## ordered Cd0.75Zn0.25Cl2 in No. 12, two-dimensional crystal, 2L
PBE+D3(BJ) results
mean distance to the nearest neighbour: 2.576 Å
height between the outermost atoms: 8.956 Å
mean spacing of the layers: 5.908 Å